First-principles data

When Al substituting for Cu at the (101)[010] symmetric tilt grain boundary in θ-CuAl$_{2}$ (solute concentration per unit boundary area: 4.34 nm⁻²) is calculated with r²SCAN (remark: a lower structure of the clean boundary exists; the solute's site lies off the boundary plane; the solute changed the boundary's structure), the shortest Al-Cu distance is 2.47 Å, the shortest Al-Al distance is 2.62 Å and the expansion normal to the boundary, relative to the clean one is 0.39 Å.
When the gas-phase reaction ZnCl(NHtBu) → ZnCl + NHtBu is calculated with a collision-limit estimate on ωB97M(2)//PBE0-D3(BJ) (remark: not checked against measurements), the log10 of an upper bound on the high-pressure rate constant in s⁻¹ (200 °C) is -17.6, the log10 of an upper bound on the high-pressure rate constant in s⁻¹ (300 °C) is -11.3 and the log10 of an upper bound on the high-pressure rate constant in s⁻¹ (400 °C) is -6.9.
When the reaction GeH4(g) → GeH3* + H* (dissociative adsorption) at the two atoms of one dimer (bare Ge and bare Ge) on otherwise H-covered Si(001)-2×1 (2.36 nm² cell) is calculated with ωB97M-V//r2SCAN+rVV10 (remark: not checked against measurements), the adsorption energy before reaction (negative if bound) is -0.38 eV and the reaction energy (from the separated reactants to the product) is -2.07 eV.
We ran r2SCAN on r2SCAN+rVV10 geometries on the reaction Si-N + NH3 → Si-NH2 + H-N of one molecule with one Si-N bond in a-SiCN:H with 39 at.% H (modeled as Si$_{36}$N$_{22}$C$_{28}$H$_{54}$) (one representative 1.77 Å bond, attacked Si coordinated by 1 N and 3 C, leaving N by 3 Si at 113° and 119° to that bond) (remark: not checked against measurements; the glass is a bond-switching model) and found that its energy of the molecule beside the bond before it reacts (relative to the free gas and the empty glass) is -0.25 eV.
When an N dangling bond with three Ga back bonds close to the interface of Al$_{2}$O$_{3}$ on (0001) GaN (1.1 Å into the GaN from interface 2, the N face, (000-1), of GaN against Al2O3, total charge 0, reaction: N-H → bare N + H on a nearby anion) is calculated with r²SCAN (remark: one path at one site in one model; the end is hardly a minimum; only H's modes are counted, with one too many at the saddle; not checked against measurements), the zero-point correction to the forward barrier (with hydrogen) is -0.115 eV, the zero-point correction to the forward barrier (with deuterium) is -0.081 eV, the zero-point correction to the reverse barrier (with hydrogen) is -0.075 eV, the zero-point correction to the reverse barrier (with deuterium) is -0.053 eV, the zero-point correction to the reaction energy (with hydrogen) is -0.039 eV and the zero-point correction to the reaction energy (with deuterium) is -0.028 eV.
We ran TASK on an N vacancy near the interface of pseudomorphic Al0.25Ga0.75N on GaN(0001) (1.0 Å into the Al0.25Ga0.75N from interface 1, the Ga face, (0001), of GaN against Al0.25Ga0.75N, at a site bonded to 4 Ga) (remark: one site in one model; a metastable level in HSE06; the same calculation in HSE06 missed its lab check) and found that its transition level above valence band of GaN (+3/+2) is 0.08 eV.
When a BaTiO$_{3}$(001) thin-film capacitor (polar tetragonal P4mm phase) with Rh-terminated RhAl(001) electrodes at zero bias (short circuit) (TiO$_{2}$-terminated film of 17 cation planes, RhAl electrodes (CsCl structure) coherently strained to the film, sharp interfaces, monodomain) is calculated with RPBE on r2SCAN+rVV10 geometries (remark: the same calculation in HSE06 missed its lab check; the electrode is strained by up to 5.7%; carriers spilled into the film in r2SCAN+rVV10, so barriers and fields reflect a pinned band edge, not the interface), the electron barrier (interface that the polarization points away from) is 0.20 eV, the electron barrier (interface that the polarization points toward) is -0.26 eV, the hole barrier (interface that the polarization points away from) is 1.70 eV and the hole barrier (interface that the polarization points toward) is 2.16 eV.
We ran HSE on W on Al's site in InAl7N8 (Cm) (an ordered alloy, on the 4b site with 4 N neighbours at a mean 1.90 Å, with the pure elements as reservoirs) (remark: a hybrid suits this metal reservoir poorly; not checked against measurements) and found that its formation energy with Fermi level in mid gap is 4.69 eV, its most stable charge with Fermi level in mid gap is 1 e, its formation energy with Fermi level at valence band top (charge +3) is -1.37 eV, its formation energy with Fermi level at valence band top (charge +2) is 0.20 eV, its formation energy with Fermi level at valence band top (charge +1) is 2.41 eV and its formation energy with Fermi level at valence band top (charge 0) is 6.05 eV.
When an In atom (neighbours O at 2.09, 2.19, 2.22 and 2.29 Å; H at 1.74 Å; nearest metal Zn at 2.92 Å; 1.74 Å from the defect) at interstitial H (charge -1; as H on metal; nearest metals In at 1.7 Å, In at 2.4 Å, In at 3.1 Å, Zn at 3.3 Å and Zn at 3.6 Å) in amorphous phase of In-Ga-Zn-O with 4:2:3 cation stoichiometry is calculated with HSE06 on r2SCAN geometries (remark: such values missed their lab check, which had only other elements; a learned potential made the glass; usually not the lowest form at this charge), the quadrupole coupling C_Q of ¹¹⁵In is -382 MHz and the field-gradient asymmetry η is 0.42.
When LuPtGe (Pnma, orthorhombic) (r²SCAN meta-GGA geometry, axes labelled c, a, b from longest to shortest) is calculated with LAK + Boltzmann transport with a constant mean free path (remark: the same calculation in r2SCAN missed its lab check; so anisotropic that a polycrystal's value can lie far from the mean), the apparent carrier density from the size of the mean Hall coefficient at 295 K is 2.65 ×10²² cm⁻³ and the Hall mobility at 295 K per nm of mean free path is 1.34 cm²/(V s).
We ran rev-vdW-DF2 with spin-orbit coupling on 7L-MoSe$_{2}$ in the AbA/BcB/CaC/AbA/BcB/CaC/AbA stacking configuration (anion positions in capital letters, lowest atomic plane first) (remark: not checked against measurements) and found that its mean electrostatic potential at layer 2's atoms minus layer 1's (from the bottom) is -43.8 mV, its mean electrostatic potential at layer 3's atoms minus layer 2's (from the bottom) is -55.0 mV, its mean electrostatic potential at layer 4's atoms minus layer 3's (from the bottom) is -54.9 mV, its mean electrostatic potential at layer 5's atoms minus layer 4's (from the bottom) is -55.0 mV, its mean electrostatic potential at layer 6's atoms minus layer 5's (from the bottom) is -55.2 mV and its mean electrostatic potential at layer 7's atoms minus layer 6's (from the bottom) is -63.6 mV.
When the reaction MoF6 → MoF5* + F* at a full inhibitor layer of acetic acid (bound by AcOH + OH* → C2H3O2* + H2O; 3.4 per nm²) on amorphous SiO$_{2}$ film surface with an areal OH density of 4.1/nm² (surface cell area 1.45 nm²) is calculated with r2SCAN+rVV10 (remark: an unconfirmed saddle; one patch of a glass that a learned potential made; the slab has a lower form), the reacting Mo-O distance at the transition state is 1.92 Å, the reacting F-Si distance at the transition state is 1.66 Å, the reacting Mo-F distance at the transition state is 2.38 Å and the reacting O-Si distance at the transition state is 2.44 Å.
When a near-interface Ga dangling bond with three N back-bonds at SiO$_{2}$/GaN(1$\bar{1}$00) (0.7 Å into the GaN from interface 2, total charge 0, reaction: Ga• + H2 → Ga-H + H) is calculated with RPBE (remark: one path at one site in one model; a doubtful saddle; no saddle lies above both ends; not checked against measurements), the forward barrier is 1.47 eV.
When gaseous TiO(OH)⁺ (cation of: hydroxooxotitanium) is calculated with ωB97M-V//ωB97X-D3(BJ), the ground-state spin multiplicity is 1.
We ran DD-RSH-CAM on a La-for-Si substitution (La$_{\mathrm{Si}}$) in 4H-carborundum (Wyckoff 2a site, 4-fold coordinated by C, mean neighbour distance 1.88 Å) (remark: less sure for a partly filled d or f shell; this method missed its lab check) and found that its transition level above valence band (+2/+1) is 0.32 eV, its transition level below conduction band (+2/+1) is 3.02 eV, its transition level above valence band (+1/0) is 0.74 eV, its transition level below conduction band (+1/0) is 2.59 eV, its transition level above valence band (0/-1) is 1.23 eV and its transition level below conduction band (0/-1) is 2.11 eV.
When hexafluorobutadiene adsorbed on bare anatase TiO2(101) (0.86 intact molecules per nm²) is calculated with RPBE-D3//r2SCAN+rVV10 (remark: not checked against measurements; at best metastable, as a reacted form is lower in r2SCAN+rVV10), the adsorption energy (negative if bound) is -0.41 eV.
We ran transition-state theory on optB88-vdW//r2SCAN+rVV10 on the reaction MoO2Br2 → MoO2Br* + Br* on bare TiN(100) slab (10 Pa gas pressure, 1.16 nm² cell) (remark: r2SCAN+rVV10 missed its lab check on sticking probabilities; the product can fall back, so it assumes a further step that takes 1 s) and found that its log10 of the net rate per site in s⁻¹, ignoring competing reactions (150 °C) is -5.7, its log10 of the net rate per site in s⁻¹, ignoring competing reactions (250 °C) is -4.5, its log10 of the net rate per site in s⁻¹, ignoring competing reactions (350 °C) is -3.7 and its log10 of the net rate per site in s⁻¹, ignoring competing reactions (450 °C) is -3.1.
When the transition state of the gas-phase oxygen transfer RhCl(CO)2 + N2O → RhOCl(CO)2 + N2 (S = 1 pathway) is calculated with ωB97X-D3(BJ), the N-O distance (breaking bond) is 1.31 Å, the N-O Mayer bond order (breaking bond) is 1.15, the Rh-O distance (forming bond) is 2.21 Å and the Rh-O Mayer bond order (forming bond) is 0.47.
We ran r2SCAN with half a core hole on an O atom (neighbours Ga at 1.85 Å (which has 4 O), Zn at 1.95 Å (5 O), Ga at 2.00 Å (5 O)) in amorphous InGaZnO$_{4}$ (melt-quench model no. 6, without defects, 1 eV smearing, energy calibration from the experimental ZnO peak position) (remark: not checked against measurements; a learned potential made the glass) and found that its peak cross-section of the O K-edge absorption (1st of 3 peaks) is 0.89 Mb, its peak cross-section of the O K-edge absorption (2nd of 3 peaks) is 1.21 Mb and its peak cross-section of the O K-edge absorption (3rd of 3 peaks) is 0.56 Mb.
When an O atom (bonded to 2 In and 1 Zn; 3.34 Å from the defect) at interstitial H (charge -1; as H on metal; nearest metals In at 1.7 Å, In at 3.1 Å, In at 3.2 Å, Ga at 3.4 Å and Ga at 3.5 Å) in amorphous In-Ga-Zn oxide (In:Ga:Zn = 2:2:1) is calculated with r²SCAN (remark: such values missed their lab check; a learned potential made the glass; usually not the lowest form at this charge; includes a lasting rearrangement of the glass), the quadrupole coupling C_Q of ¹⁷O is 4.91 MHz and the field-gradient asymmetry η is 0.69.
We ran GGA-PBEsol on the polar Pca2₁ phase of Hf$_{0.5}$Zr$_{0.5}$O$_{2}$ with 3.12 cat.% Be and compensating vacancies on 1.56% of O sites (one Zr$_{16}$Hf$_{15}$BeO$_{63}$ quasi-random supercell as a single-domain (111) film, equibiaxial strain of 0%, Voigt axes set with 1 on the long axis and 3 on the polarization vector counted from the fluorite structure) (remark: not checked against measurements) and found that its piezoelectric constant e33 is -1.33 C/m², its piezoelectric constant e31 is -1.35 C/m², its piezoelectric constant e32 is -1.48 C/m², its piezoelectric constant e15 is -0.20 C/m² and its piezoelectric constant e24 is 0.71 C/m².
We ran HSE on TiNiGe (Pnma, orthorhombic) (r²SCAN meta-GGA geometry, axes labelled c, a, b from longest to shortest) (remark: its Fermi surface is small, so slight doping could change this greatly) and found that its ballistic conductance per area (across the (001) plane) is 0.0406 ×10¹⁵ S/m², its ballistic conductance per area (across the (100) plane) is 0.0315 ×10¹⁵ S/m², its ballistic conductance per area (across the (010) plane) is 0.0635 ×10¹⁵ S/m², its ballistic conductance per area (across the (110) plane) is 0.0580 ×10¹⁵ S/m², its ballistic conductance per area (across the (101) plane) is 0.0361 ×10¹⁵ S/m² and its ballistic conductance per area (across the (011) plane) is 0.0593 ×10¹⁵ S/m².
We ran a collision-limit estimate on ωB97M-V//PBE0-D3(BJ) with Lindemann falloff on the gas-phase reaction Co2(CO)8 → Co2(CO)7 + CO (remark: not checked against measurements; unsure, as CCSD(T) disagrees; a ground state's spin is unsure; the products need a change of spin) and found that its log10 of an upper bound on the rate constant in s⁻¹ (300 °C, in 100 Pa of N2) is 6.8.
We ran LDA + Landauer transport on the Σ25 (534)[11-2] symmetric tilt grain boundary in CsCl-type RuAl (remark: the same calculation in r2SCAN missed its lab check on pure metals' clean boundaries; its magnetic state is unsure) and found that its specific resistance is 1.08 fΩ m², its mean electron reflection probability is 59.8 % and its Landauer conductance per area is 0.5553 ×10¹⁵ S/m².